DFT results

## Sr2TiSnO6 (space group P4/mmm)
optB88-vdW results
computed smallest direct gap: 2.260 eV